{"compound": "CsAg7Bi8F32", "space_group": "I4/mmm", "system": "(111) surface", "method": "PBEsol", "ionization potential [eV]": 6.1}
{"compound": "HgBeSe2", "space_group": "I-42d", "system": "(102) surface", "method": "r2SCAN", "ionization potential [eV]": 5.9}